Calculated properties

According to HISS, Cl interstitial in amorphous In-Ga-O (In:Ga = 3:1) (at a site where it rests at charge -1 as a chloride ion, with Cl bonded to In at 2.59 Å, In at 2.61 Å, In at 2.69 Å, In at 2.95 Å, Fermi level at the conduction band minimum, against ½Cl2) (remark: a learned potential made the glass; not checked against measurements; one site in one model; includes a lasting rearrangement of the glass) has an energy required to form the defect in charge state -1 of -1.37 eV. According to r2SCAN+rVV10, the restructured bare (010) surface of β-Ga2O3 following adsorption of 5.1 molecules of HBr per square nanometer (in-plane supercell area: 1.37 nm2) (remark: a rebuilt layer, which a real surface needn't reach) has a mean net atomic charge (Bader) of added Br with 1 Ga neighbours of -0.55 e and a mean Br-Ga bond length for added Br bonded to 1 Ga of 2.351 angstrom. At the harmonic transition-state theory on optB88-vdW//rev-vdW-DF2 level, SiCl2F(ads) → SiClF(ads) + Cl(ads) on NiSi(010) (Ni/Si termination, b < a < c) (remark: the same calculation in rev-vdW-DF2 missed its lab check on barriers) shows a log10 of the forward rate constant in s⁻¹ at 200 °C of 10.8, a log10 of the forward rate constant in s⁻¹ at 300 °C of 11.0, a log10 of the forward rate constant in s⁻¹ at 400 °C of 11.2 and a log₁₀(k_−1/s⁻¹), reverse step, per site with θ = 1 for each reacting adsorbate, T = 300 °C of 6.0. According to r2SCAN+rVV10, HfO2, polar orthorhombic phase (Pca21) ((111) film, 0% biaxial strain, homogeneous switching with exchange of the polar and spacer layers) (remark: another path to the same state is lower) has a transition-state cell volume normalized per cation site of 34.81 Å^3 and a theoretical band gap (at the transition state) of 5.39 eV. According to rev-vdW-DF2, SiHCl2(a) → SiHCl(a) + Cl(a) on the Si-terminated (110) face of Mo5Si3 has a breaking Si-Cl bond distance at the TS of 2.31 angstrom, a transition-state imaginary-mode wavenumber with immobile slab atoms, sign dropped of 14 1/cm, a net Bader charge of the adsorbate at the transition state of -0.40 e and a change in forward activation energy on including zero-point energy of -0.02 eV. According to transition-state theory on rev-vdW-DF2//r2SCAN+rVV10, the reaction [C6H6N]* + MoCl5 → Cl* + [C6H6N]MoCl4 at a full inhibitor layer of aniline (bound by aniline + OH* → C6H6N* + H2O; 2.7 per nm²), less one molecule per cell, on amorphous TiO2 with 4.1 OH per nm² (1.46 nm² cell, gas at 10 Pa) (remark: not checked against measurements; from a constrained structure, not a true saddle; in the adsorbed product the ligand only bridges to the surface; one patch of a glass that a learned potential made; the products lie above the transition state; with estimated vibrations) has a log10 of the backward rate constant (s⁻¹) at 400 °C of 11.9. At the ωB97M-V without VV10//ωB97X-D3(BJ) level, gaseous Si(nBu)F3 (name: butyltrifluorosilane) (remark: not checked against measurements) shows an average static electronic dipole polarizability of 10.9 Å^3. According to LAK on r2SCAN geometries, an O atom (bonded to 5 Zn; to 4 Zn without the defect; 2.84 Å from the defect) at interstitial H (charge -1; as H on metal; nearest metals Zn at 1.7 Å, Zn at 1.7 Å, Zn at 2.6 Å, Zn at 2.6 Å and Zn at 2.7 Å) in amorphous indium zinc oxide with an atomic In:Zn ratio of 1:3 (remark: such values missed their lab check; a learned potential made the glass; usually not the lowest form at this charge; the sign means little, as η is near 1) has a nuclear quadrupole coupling constant C_Q of ¹⁷O of 1.78 MHz. According to r2SCAN on r2SCAN+rVV10 geometries, the reaction Ga-O + H2 → Ga-H + H-O of one molecule with one Ga-O bond in amorphous InGaZnO4 (at the bond with the lowest transition state found) (remark: barely checked against measurements; a learned potential made the glass; probably about 0.2 eV too low, to judge by coupled cluster on molecules; the search is unsure in glasses with a metal; reducing the cations instead may be far more favourable; the attacked bond doesn't fully break; includes the molecule's move from another atom, where it may react more easily) has an E_act with respect to the molecule's most favorable state next to the bond of 0.12 eV. According to LDA on rescaled PBEsol geometries, the [001]-oriented step edge on the (110) face of cubic nickel monoaluminide (NiAl) [Pm-3m, cubic] (no reconstruction, monolayer-high) (remark: the same calculation in r2SCAN+rVV10 missed its lab check) has an E_step per unit length (extrapolated to L → ∞ from terrace widths L = 6.1–14.2 Å) of 89.9 meV/Å. At the harmonic transition-state theory on RPBE//rev-vdW-DF2 level, cyclo[CCCH2CH2CCHCH2CH]_ad + O_ad → cyclo[CCCH2CH2CCCH2CH]_ad + OH_ad on the (0001) surface of Ru shows a 200 °C forward rate constant per site at unit coverages, log10(k/s⁻¹) of -0.4, a 300 °C forward rate constant per site at unit coverages, log10(k/s⁻¹) of 2.0, a 400 °C forward rate constant per site at unit coverages, log10(k/s⁻¹) of 3.7 and a log₁₀(k_−1/s⁻¹), reverse step, per site with θ = 1 for each reacting adsorbate, T = 300 °C of 4.4. At the B2GP-PLYP-D3(BJ)//ωB97X-D3(BJ) level, the gas-phase dissociative ionization e⁻ + Si(OMe)3(OEt) → Si(OMe)3⁺ + OEt + 2 e⁻ (remark: not checked against measurements; a structure keeps a stray imaginary mode) shows a 0 K thermochemical threshold energy of 11.29 eV.